Calculated properties

At the HSE06 level, Ag2LiScCl6 [#225] (at p = 3 GPa) shows a calculated minimum direct band gap of 3.166 eV.